First-principles data

* Al3InP4 in P-43m, Au at the In position, alloy with an ordered atomic arrangement: r2SCAN nearest-neighbour Au–P distance, charge state +1 2.45 angstrom, Δr(Au) from the lattice site, q = +1 0.01 angstrom, nearest-neighbour Au–P distance, charge state -1 2.44 angstrom, Δr(Au) from the lattice site, q = -1 0.02 angstrom, nearest-neighbour Au–P distance, charge state -2 2.44 angstrom, Δr(Au) from the lattice site, q = -2 0.01 angstrom
* Al3GaP4 in P-43m, Au at the Al position, alloy with an ordered atomic arrangement: HSE06 nearest-neighbour Au–P distance, charge state -1 2.42 angstrom, Δr(Au) from the lattice site, q = -1 0.02 angstrom, nearest-neighbour Au–P distance, charge state -2 2.43 angstrom, Δr(Au) from the lattice site, q = -2 0.01 angstrom